Relaxed structures from a DFT study of Si on Hf's site next to Ti on Hf's site in HfO2 (Pca21)

They can include metastable forms and reference structures, such as a clean host or a free molecule. Learned potentials proposed many of the starting structures, and made any amorphous part.

A periodic cell (Hf46O96SiTi, charge -2), relaxed in DD-r2SCAN (21.2% exact exchange):
144
Lattice="-5.2256 -10.0338 5.043 -5.2256 5.0169 -10.086 5.2256 -5.0169 -10.086" pbc="T T T"
Hf -0.177 -1.105 -17.707
O -1.393 -4.827 -16.363
O -1.383 0.222 -16.366
O -0.692 -2.139 -15.831
Hf 0.146 -3.845 -15.134
Hf -2.428 -1.159 -15.126
Si -4.808 -8.244 -15.043
Ti -2.355 -6.162 -15.035
O -3.844 -5.208 -13.861
O -3.821 -0.182 -13.862
O -1.21 0.197 -13.855
O -1.223 -4.791 -13.838
O -4.54 -7.827 -13.435
O -1.928 -7.167 -13.327
O -4.533 -2.85 -13.314
O 0.684 -2.851 -13.32
O -1.93 -2.146 -13.305
Hf -2.77 -8.898 -12.624
Hf -0.192 -6.181 -12.612
Hf -5.409 -6.131 -12.601
Hf -2.795 -3.857 -12.62
Hf 2.435 -3.872 -12.606
Hf -0.176 -1.173 -12.605
Hf -2.794 1.186 -12.584
O 3.675 -4.987 -11.463
O -4.021 -10.208 -11.327
O -1.411 -9.843 -11.346
O -4.033 -5.19 -11.336
O 1.133 -5.175 -11.347
O -1.443 -4.833 -11.334
O -4.019 -0.206 -11.342
O -1.4 0.186 -11.347
O -3.343 -7.851 -10.85
O -5.913 -7.161 -10.802
O -0.722 -7.181 -10.792
O -3.319 -2.857 -10.781
O 1.939 -2.864 -10.779
O -5.926 -2.16 -10.793
O -0.701 -2.159 -10.798
O -3.275 2.087 -10.721
Hf -2.449 -11.21 -10.066
Hf -5.063 -8.858 -10.077
Hf 0.182 -8.849 -10.083
Hf -2.464 -6.193 -10.085
Hf 2.796 -6.152 -10.059
Hf 0.143 -3.853 -10.08
Hf -5.064 -3.835 -10.062
Hf -2.457 -1.164 -10.084
Hf -5.058 1.163 -10.053
O -3.821 -10.215 -8.816
O -1.209 -9.835 -8.823
O -3.836 -5.212 -8.82
O 1.336 -5.227 -8.831
O -6.449 -4.836 -8.816
O -1.237 -4.824 -8.82
O 3.889 -4.847 -8.776
O -3.832 -0.211 -8.813
O -6.447 0.165 -8.81
O -1.216 0.183 -8.834
O -4.516 -7.865 -8.27
O 0.697 -7.881 -8.269
O -7.131 -7.184 -8.282
O -1.919 -7.181 -8.276
O 3.328 -7.222 -8.267
O -4.529 -2.868 -8.255
O 0.707 -2.852 -8.288
O -7.146 -2.19 -8.278
O -1.913 -2.167 -8.279
O -1.913 -12.18 -8.22
O -4.535 2.152 -8.248
Hf -0.14 -11.18 -7.57
Hf -5.397 -6.178 -7.551
Hf -0.168 -6.189 -7.56
Hf -2.781 -3.851 -7.556
Hf 2.459 -3.871 -7.592
Hf -0.17 -1.172 -7.573
Hf -2.797 1.173 -7.562
Hf -2.778 -8.87 -7.546
Hf 2.457 -8.885 -7.53
Hf -8.037 -3.892 -7.526
Hf -5.428 -1.189 -7.518
O -9.043 -5.407 -6.424
O -4.025 -10.223 -6.301
O 1.195 -10.186 -6.328
O -1.416 -9.877 -6.297
O -3.989 -5.219 -6.299
O 1.225 -5.205 -6.305
O -6.57 -4.791 -6.289
O -1.387 -4.824 -6.299
O -4.009 -0.193 -6.298
O -1.389 0.196 -6.319
O -5.926 -7.174 -5.762
O -0.704 -7.193 -5.756
O -3.308 -2.857 -5.756
O -0.693 -2.16 -5.776
O -3.309 -7.881 -5.739
O 1.917 -7.858 -5.737
O 1.92 -2.859 -5.733
O -8.579 -2.846 -5.688
O -5.935 -2.17 -5.75
O -3.3 2.149 -5.726
O -0.596 -12.123 -5.617
Hf -2.463 -11.214 -5.013
Hf -5.074 -8.859 -5.046
Hf 0.193 -8.886 -5.044
Hf -7.703 -6.164 -5.041
Hf -2.436 -6.183 -5.035
Hf -5.058 -3.835 -5.043
Hf 0.182 -3.829 -5.023
Hf -2.434 -1.165 -5.038
O -3.834 -10.22 -3.795
O -1.23 -9.81 -3.775
O -3.818 -5.206 -3.776
O -6.426 -4.829 -3.776
O -1.203 -4.837 -3.784
O -3.839 -0.208 -3.784
O -1.217 0.205 -3.813
O -8.995 -5.26 -3.712
O -1.898 -2.195 -3.282
O -1.933 -12.149 -3.183
O -4.527 -7.875 -3.233
O -7.112 -7.2 -3.197
O -1.921 -7.166 -3.219
O -4.537 -2.857 -3.219
O 0.698 -2.848 -3.207
Hf -2.79 -8.856 -2.524
Hf -5.396 -6.188 -2.512
Hf -0.167 -6.181 -2.517
Hf -2.779 -3.832 -2.513
Hf -0.17 -1.124 -2.448
O -4.009 -10.226 -1.287
O -1.402 -9.825 -1.256
O -4.017 -5.205 -1.254
O -1.405 -4.83 -1.254
O -3.317 -7.868 -0.722
O -5.916 -7.156 -0.675
O -3.321 -2.843 -0.718
O -0.684 -2.184 -0.686
Hf -2.447 -11.205 -0.001
Hf -5.057 -8.871 -0.003
Hf -2.442 -6.195 0.013
O -3.832 -10.189 1.206
O -3.83 -5.217 1.258
O -4.532 -7.874 1.835

A periodic cell (Hf46O96SiTi), relaxed in r2SCAN:
144
Lattice="-5.2462 -10.0603 5.0588 -5.2462 5.0301 -10.1176 5.2462 -5.0301 -10.1176" pbc="T T T"
Hf -0.098 -1.088 -17.864
O -1.373 0.205 -16.567
O -1.408 -4.834 -16.432
O -0.689 -2.14 -15.93
Hf -2.447 -6.177 -15.152
Hf 0.15 -3.823 -15.196
Hf -2.424 -1.158 -15.224
Si -4.963 -8.669 -15.11
O -1.216 0.207 -13.968
O -3.826 -5.237 -13.88
O -1.218 -4.829 -13.902
O -3.816 -0.196 -13.896
O -4.558 -7.98 -13.526
O -1.912 -7.223 -13.38
O -4.55 -2.864 -13.359
O 0.67 -2.833 -13.395
O -1.932 -2.155 -13.391
Hf -2.739 -8.956 -12.721
Hf 2.4 -3.847 -12.662
Hf -0.187 -1.153 -12.675
Hf -2.802 1.194 -12.665
Hf -5.38 -6.249 -12.634
Hf -0.188 -6.201 -12.634
Hf -2.8 -3.836 -12.633
O 3.487 -5.121 -11.601
O -4.011 -10.257 -11.447
O -1.406 -9.885 -11.37
O -4.062 -5.212 -11.361
O -1.487 -4.849 -11.359
O -4.026 -0.102 -11.36
O -1.418 0.219 -11.397
O 1.046 -5.186 -11.343
O -3.365 -7.866 -10.947
O -0.726 -2.163 -10.875
O -5.957 -7.209 -10.837
O -0.733 -7.221 -10.832
O 1.899 -2.869 -10.835
O -3.356 -2.824 -10.848
O -5.943 -2.159 -10.789
O -3.292 2.373 -10.816
Hf -5.051 -8.891 -10.158
Hf -2.438 -11.25 -10.11
Hf 0.17 -8.881 -10.108
Hf -2.48 -6.227 -10.112
Hf 2.751 -6.193 -10.12
Hf -5.09 -3.87 -10.084
Hf 0.12 -3.837 -10.098
Hf -2.453 -1.164 -10.121
Hf -5.085 1.198 -10.084
O 4.309 -4.731 -9.177
O -3.826 -10.236 -8.886
O -1.202 0.175 -8.861
O -1.187 -9.877 -8.825
O -3.83 -5.222 -8.827
O 1.465 -5.168 -8.827
O -1.203 -4.856 -8.829
O -6.455 -4.831 -8.787
O -3.827 -0.198 -8.844
O -6.452 0.21 -8.837
O -1.914 -12.218 -8.278
O -4.524 -7.885 -8.322
O 0.743 -7.844 -8.324
O -7.137 -7.223 -8.319
O -1.908 -7.229 -8.311
O 3.367 -7.124 -8.296
O -4.541 -2.856 -8.292
O 0.703 -2.835 -8.302
O -1.912 -2.19 -8.331
O -4.522 2.163 -8.285
O -7.204 -2.169 -8.242
Hf -0.147 -11.252 -7.567
Hf -2.782 -8.908 -7.575
Hf 2.477 -8.838 -7.578
Hf -0.169 -6.197 -7.569
Hf -2.804 -3.854 -7.564
Hf 2.434 -3.804 -7.555
Hf -5.43 -1.186 -7.58
Hf -0.174 -1.169 -7.574
Hf -2.797 1.145 -7.573
Hf -5.448 -6.225 -7.545
Hf -8.131 -3.842 -7.443
O -4.036 -10.269 -6.337
O 1.214 -10.249 -6.3
O -1.406 -9.973 -6.287
O -4.096 -5.206 -6.293
O 1.202 -5.205 -6.3
O -1.44 -4.863 -6.297
O -4.049 -0.194 -6.32
O -1.408 0.178 -6.337
O -6.87 -5.001 -6.233
O -3.309 -7.908 -5.78
O 1.923 -7.887 -5.768
O -0.708 -7.24 -5.797
O -3.342 -2.853 -5.77
O -6.002 -2.229 -5.802
O -0.711 -2.189 -5.806
O -3.305 2.154 -5.763
O -0.659 -12.454 -5.695
O -5.917 -7.217 -5.713
O 1.925 -2.857 -5.747
O -8.654 -2.839 -5.629
Hf -5.051 -8.922 -5.052
Hf -2.436 -11.308 -5.028
Hf 0.17 -8.896 -5.033
Hf -2.447 -6.225 -5.035
Hf -5.079 -3.851 -5.013
Hf 0.16 -3.836 -5.005
Hf -2.449 -1.171 -5.044
Ti -7.566 -6.347 -4.916
O -8.891 -5.331 -3.885
O -3.807 -10.277 -3.791
O -1.174 -9.906 -3.763
O -3.787 -5.229 -3.764
O -6.372 -4.887 -3.754
O -1.183 -4.878 -3.769
O -3.853 -0.203 -3.787
O -1.205 0.211 -3.835
O -7.104 -7.247 -3.264
O -1.885 -2.22 -3.316
O -1.912 -12.218 -3.202
O -4.506 -7.917 -3.244
O -1.887 -7.231 -3.245
O -4.534 -2.861 -3.242
O 0.707 -2.846 -3.214
Hf -2.762 -8.911 -2.519
Hf -5.351 -6.228 -2.502
Hf -0.151 -6.205 -2.491
Hf -2.762 -3.85 -2.517
Hf -0.221 -1.105 -2.449
O -4.022 -10.268 -1.224
O -1.4 -9.879 -1.232
O -4.029 -5.225 -1.23
O -1.42 -4.855 -1.24
O -3.308 -7.89 -0.738
O -5.943 -7.22 -0.717
O -3.34 -2.846 -0.74
O -0.704 -2.198 -0.7
Hf -2.447 -11.214 0.05
Hf -5.061 -8.891 0.015
Hf -2.467 -6.219 0.039
O -3.823 -5.186 1.299
O -3.823 -10.262 1.381
O -4.517 -7.83 1.748
O -4.533 -9.776 3.849

A periodic cell (Hf46O96SiTi, charge -1, net moment 1 μB), relaxed in r2SCAN:
144
Lattice="-5.2462 -10.0603 5.0588 -5.2462 5.0301 -10.1176 5.2462 -5.0301 -10.1176" pbc="T T T"
Hf -0.119 -1.072 -17.863
O -1.366 0.212 -16.552
O -1.405 -4.823 -16.429
O -0.683 -2.134 -15.92
Hf 0.15 -3.824 -15.187
Hf -2.422 -1.153 -15.216
Hf -2.441 -6.18 -15.146
Si -4.864 -8.762 -15.027
O -1.207 0.205 -13.966
O -3.821 -5.218 -13.881
O -1.215 -4.829 -13.896
O -3.819 -0.191 -13.898
O -4.57 -7.921 -13.465
O -4.552 -2.861 -13.351
O 0.663 -2.845 -13.374
O -1.934 -2.154 -13.387
O -1.928 -7.199 -13.346
Hf -2.751 -8.938 -12.714
Hf 2.402 -3.854 -12.66
Hf -0.184 -1.151 -12.674
Hf -5.384 -6.224 -12.63
Hf -0.183 -6.212 -12.634
Hf -2.795 -3.833 -12.628
Hf -2.81 1.211 -12.642
O 3.487 -5.125 -11.597
O -3.995 -10.269 -11.46
O -1.397 -9.867 -11.362
O -4.055 -5.212 -11.359
O -1.482 -4.848 -11.356
O -4.029 -0.141 -11.364
O -1.415 0.202 -11.403
O 1.049 -5.187 -11.346
O -3.347 -7.879 -10.913
O -0.722 -2.162 -10.867
O -5.942 -7.199 -10.821
O -0.721 -7.214 -10.813
O 1.908 -2.88 -10.823
O -3.345 -2.832 -10.834
O -5.942 -2.155 -10.788
O -3.311 2.289 -10.831
Hf -5.043 -8.892 -10.155
Hf -2.425 -11.251 -10.113
Hf 0.17 -8.896 -10.106
Hf -2.472 -6.228 -10.107
Hf 2.743 -6.198 -10.122
Hf -5.09 -3.865 -10.088
Hf 0.119 -3.838 -10.101
Hf -2.457 -1.155 -10.12
Hf -5.061 1.208 -10.098
O 4.221 -4.715 -9.13
O -3.821 -10.247 -8.893
O -1.203 0.193 -8.867
O -1.183 -9.888 -8.815
O -3.827 -5.216 -8.833
O 1.441 -5.185 -8.832
O -1.207 -4.853 -8.831
O -6.457 -4.838 -8.823
O -3.828 -0.184 -8.841
O -6.449 0.213 -8.835
O -1.914 -12.221 -8.256
O -4.509 -7.894 -8.325
O 0.741 -7.856 -8.315
O -7.14 -7.214 -8.317
O -1.905 -7.226 -8.298
O 3.354 -7.123 -8.285
O -4.544 -2.857 -8.285
O 0.703 -2.846 -8.298
O -1.911 -2.18 -8.327
O -4.52 2.2 -8.299
O -7.2 -2.168 -8.227
Hf -2.774 -8.92 -7.575
Hf 2.48 -8.846 -7.58
Hf -5.436 -6.218 -7.561
Hf -0.163 -6.198 -7.574
Hf -2.795 -3.853 -7.568
Hf 2.45 -3.822 -7.584
Hf -5.424 -1.175 -7.574
Hf -0.169 -1.162 -7.587
Hf -2.79 1.175 -7.565
Hf -0.142 -11.283 -7.542
Hf -8.117 -3.855 -7.445
O -4.028 -10.271 -6.349
O 1.229 -10.262 -6.297
O -1.39 -9.984 -6.282
O -4.046 -5.227 -6.307
O 1.221 -5.213 -6.308
O -6.734 -4.892 -6.279
O -1.416 -4.855 -6.304
O -4.046 -0.188 -6.316
O -1.399 0.183 -6.341
O -3.28 -7.926 -5.77
O 1.93 -7.89 -5.762
O -5.884 -7.23 -5.768
O -0.695 -7.233 -5.79
O -3.341 -2.86 -5.775
O 1.935 -2.865 -5.758
O -5.97 -2.183 -5.764
O -0.705 -2.183 -5.807
O -0.607 -12.486 -5.653
O -3.3 2.141 -5.721
O -8.605 -2.877 -5.59
Hf -5.05 -8.916 -5.07
Hf -2.45 -1.173 -5.053
Hf -2.4 -11.333 -5.023
Hf 0.181 -8.896 -5.035
Ti -7.551 -6.323 -4.964
Hf -2.446 -6.219 -5.046
Hf -5.096 -3.876 -5.047
Hf 0.173 -3.837 -5.019
O -9.057 -5.105 -3.968
O -3.803 -10.285 -3.804
O -1.175 -9.892 -3.769
O -3.812 -5.236 -3.781
O -6.415 -4.878 -3.765
O -1.194 -4.872 -3.782
O -3.853 -0.212 -3.785
O -1.206 0.211 -3.838
O -1.903 -2.222 -3.317
O -1.924 -12.2 -3.179
O -4.521 -7.92 -3.247
O -1.898 -7.221 -3.243
O -4.556 -2.877 -3.24
O 0.697 -2.847 -3.225
O -7.152 -7.197 -3.134
Hf -2.77 -8.909 -2.533
Hf -5.387 -6.234 -2.508
Hf -0.159 -6.198 -2.5
Hf -2.782 -3.858 -2.529
Hf -0.226 -1.109 -2.456
O -4.018 -10.269 -1.236
O -1.403 -9.869 -1.245
O -4.028 -5.235 -1.235
O -1.42 -4.849 -1.248
O -3.3 -7.894 -0.738
O -5.924 -7.207 -0.681
O -3.345 -2.854 -0.744
O -0.71 -2.187 -0.691
Hf -2.443 -11.218 0.034
Hf -5.05 -8.894 0.015
Hf -2.465 -6.215 0.036
O -3.819 -5.191 1.298
O -3.819 -10.267 1.362
O -4.505 -7.834 1.746
O -4.528 -9.781 3.801

A periodic cell (Hf46O96SiTi, charge -2), relaxed in r2SCAN:
144
Lattice="-5.2462 -10.0603 5.0588 -5.2462 5.0301 -10.1176 5.2462 -5.0301 -10.1176" pbc="T T T"
Hf -0.18 -1.108 -17.765
O -1.405 -4.84 -16.409
O -1.392 0.224 -16.418
O -0.694 -2.147 -15.881
Hf 0.147 -3.856 -15.183
Hf -2.437 -1.162 -15.176
Si -4.825 -8.271 -15.087
Ti -2.362 -6.178 -15.081
O -3.858 -5.224 -13.903
O -1.224 -4.798 -13.876
O -3.832 -0.183 -13.904
O -1.21 0.2 -13.898
O -4.558 -7.845 -13.47
O -1.936 -7.186 -13.373
O -4.553 -2.856 -13.356
O 0.686 -2.858 -13.361
O -1.94 -2.152 -13.346
Hf -2.781 -8.923 -12.665
Hf -0.193 -6.196 -12.654
Hf -2.807 -3.867 -12.663
Hf -5.433 -6.145 -12.642
Hf 2.445 -3.881 -12.648
Hf -0.177 -1.176 -12.648
Hf -2.806 1.189 -12.626
O 3.689 -4.996 -11.495
O -4.041 -10.237 -11.363
O -1.421 -9.867 -11.379
O -4.053 -5.205 -11.369
O 1.134 -5.191 -11.381
O -1.453 -4.845 -11.367
O -4.04 -0.208 -11.375
O -1.411 0.188 -11.382
O -3.353 -7.872 -10.882
O -5.934 -7.18 -10.835
O -0.723 -7.201 -10.827
O -3.33 -2.863 -10.815
O 1.949 -2.872 -10.812
O -5.948 -2.165 -10.826
O -0.702 -2.165 -10.832
O -3.288 2.094 -10.756
Hf -2.457 -11.241 -10.099
Hf -5.082 -8.881 -10.111
Hf 0.183 -8.872 -10.117
Hf -2.473 -6.21 -10.119
Hf 2.806 -6.169 -10.093
Hf 0.143 -3.862 -10.114
Hf -5.083 -3.844 -10.095
Hf -2.466 -1.167 -10.118
Hf -5.077 1.166 -10.086
O 1.346 -5.243 -8.857
O -1.217 0.186 -8.86
O -3.832 -10.243 -8.843
O -1.209 -9.859 -8.849
O -3.846 -5.227 -8.846
O 3.912 -4.855 -8.808
O -6.469 -4.847 -8.842
O -1.237 -4.836 -8.845
O -3.842 -0.213 -8.839
O -6.468 0.168 -8.833
O -4.535 -7.886 -8.296
O 0.699 -7.9 -8.296
O -7.162 -7.203 -8.307
O -1.928 -7.201 -8.302
O 3.339 -7.24 -8.291
O -4.547 -2.875 -8.281
O 0.708 -2.859 -8.313
O -7.176 -2.197 -8.303
O -1.922 -2.173 -8.305
O -4.554 2.159 -8.273
O -1.921 -12.213 -8.247
Hf -0.14 -11.21 -7.595
Hf -2.789 -8.894 -7.572
Hf 2.466 -8.909 -7.554
Hf -5.419 -6.195 -7.577
Hf -0.169 -6.206 -7.586
Hf -8.069 -3.902 -7.551
Hf -2.792 -3.862 -7.583
Hf 2.468 -3.882 -7.619
Hf -0.172 -1.176 -7.599
Hf -2.81 1.176 -7.588
Hf -5.45 -1.194 -7.543
O -9.086 -5.421 -6.439
O -4.045 -10.252 -6.32
O 1.196 -10.214 -6.345
O -1.426 -9.902 -6.315
O -4.008 -5.235 -6.317
O 1.226 -5.22 -6.323
O -6.6 -4.804 -6.307
O -1.396 -4.835 -6.317
O -4.03 -0.195 -6.315
O -1.399 0.199 -6.337
O -3.32 -7.901 -5.757
O 1.925 -7.879 -5.754
O -5.948 -7.194 -5.779
O -0.705 -7.212 -5.774
O -3.319 -2.863 -5.774
O 1.93 -2.866 -5.75
O -5.956 -2.179 -5.77
O -0.693 -2.166 -5.793
O -8.606 -2.856 -5.703
O -3.312 2.156 -5.744
O -0.6 -12.159 -5.636
Hf -5.094 -8.883 -5.065
Hf 0.193 -8.909 -5.062
Hf -7.732 -6.179 -5.061
Hf -2.445 -6.199 -5.053
Hf -5.077 -3.846 -5.061
Hf -2.443 -1.169 -5.056
Hf -2.472 -11.244 -5.031
Hf 0.184 -3.838 -5.041
O -3.845 -10.249 -3.805
O -1.232 -9.833 -3.784
O -3.829 -5.222 -3.786
O -6.448 -4.839 -3.786
O -1.203 -4.848 -3.794
O -3.85 -0.211 -3.794
O -1.217 0.206 -3.823
O -9.031 -5.271 -3.727
O -1.909 -2.201 -3.291
O -1.941 -12.183 -3.194
O -4.547 -7.895 -3.243
O -7.143 -7.218 -3.206
O -1.93 -7.186 -3.228
O -4.557 -2.864 -3.23
O 0.698 -2.854 -3.217
Hf -2.802 -8.879 -2.535
Hf -5.418 -6.205 -2.522
Hf -0.169 -6.197 -2.527
Hf -2.791 -3.842 -2.523
Hf -0.171 -1.125 -2.457
O -4.03 -10.255 -1.289
O -1.412 -9.849 -1.258
O -4.038 -5.221 -1.256
O -1.415 -4.84 -1.255
O -3.329 -7.888 -0.724
O -5.938 -7.177 -0.677
O -3.332 -2.85 -0.721
O -0.685 -2.188 -0.686
Hf -2.456 -11.235 -0.002
Hf -5.076 -8.895 -0.005
Hf -2.451 -6.211 0.011
O -3.842 -10.216 1.212
O -3.84 -5.232 1.264
O -4.551 -7.894 1.842
